DFT results

At the ωB97X-D3(BJ) level, gaseous Ni(NMe2)⁻ (triplet, anion of: (dimethylamido)nickel) (remark: a ground state's spin is unsure) shows a Ni-N distance of 1.865 Å.
According to PBE0-D3(BJ), gaseous Ni(tmeda)Cl2 (tmeda: tetramethylethylenediamine) has a Ni-N distance (centre to ligand) of 2.087 Å, a Ni-Cl distance (centre to ligand) of 2.202 Å, an intrinsic atomic orbital charge on the central Ni of 1.17 e and a Bader charge on the central Ni of 1.11 e.
At the PBE0-D3(BJ) level, gaseous Ni(nacnac)2 (nacnac: N,N'-dimethyl-2,4-pentanediiminato) shows a Ni-N distance (centre to ligand) of 1.960 Å, an intrinsic atomic orbital charge on the central Ni of 1.19 e and a Bader charge on the central Ni of 1.13 e.